Simulation summary

## Nb2N [P-31m, #162], interstitial lithium (Li_i) diffusion
r²SCAN results
net atomic charge of Li from Bader analysis, lowest-energy state: 0.74 e
magnetic moment of Li in the lowest-energy state: 0 μB
defect-induced volume change upon relaxation, lowest-energy state: 6.2 Å^3
nearest lithium-nitrogen separation in the lowest-energy state: 2.24 Å
nearest lithium-niobium separation in the lowest-energy state: 2.25 Å